Computed values

compound  system  functional  remark  result
zero-bias junction of FE Hf0.5Zr0.5O2(001) (Pca2_1) with Ta-terminated TaN(111) on both sides  t = 10 cation planes, cation-ordered alloy, rock-salt TaN strained to lattice-match the film, sharp single-domain model, P measured from the cubic fluorite phase, layers counted from the interface P points away from  r2SCAN+rVV10  not checked against measurements; an electrode reconstructed  out-of-plane polar cation-anion offset in cation plane 8 0.32 Å; out-of-plane polar cation-anion offset in cation plane 9 0.32 Å
ferroelectric Pca2_1 HfO2(001) film sandwiched between W(110) electrodes under short-circuit conditions  film 10 cation planes thick, W (bcc) strained to fit the film, abrupt monodomain interfaces, cubic-fluorite reference for polarization, planes numbered starting from the interface P leaves  r2SCAN+rVV10  not checked against measurements  out-of-plane polar cation-anion offset in cation plane 8 0.31 Å; out-of-plane polar cation-anion offset in cation plane 9 0.31 Å
Pt(111)/wz-AlN(0001)/Pt(111) heterostructure under short-circuit conditions  8 cation planes thick, fcc Pt strained to fit the film, abrupt single-domain model, with 1/3 N removed for each outermost cation at its top interface, polarized away from the top interface, planes counted from the interface that the polarization points away from  r2SCAN+rVV10  not checked against measurements; an electrode reconstructed  out-of-plane polar cation-anion offset in cation plane 8 0.63 Å
Ni(001)/Pca2_1-Hf0.5Zr0.5O2(001)/Ni(001) junction in short circuit  ordered alloy, 10 cation layers thick, Ni (fcc) strained to the film's in-plane lattice, single-domain state, abrupt interfaces, polarization zero at cubic fluorite, layer 1 on the negative bound-charge side  r2SCAN+rVV10  not checked against measurements  out-of-plane polar cation-anion offset in cation plane 8 0.32 Å; out-of-plane polar cation-anion offset in cation plane 9 0.34 Å
zero-bias junction of FE Hf0.5Zr0.5O2(001) (Pca2_1) with O-terminated IrO2(100) on both sides  8 cation planes thick, ordered alloy, rutile IrO2 strained to fit the film, abrupt single-domain model, polarization counted from cubic fluorite, with 1/2 O added and 1/2 H added for each outermost cation at its top interface, polarized toward the top interface, planes counted from the interface that the polarization points away from  r2SCAN+rVV10  not checked against measurements  out-of-plane polar cation-anion offset in cation plane 8 0.39 Å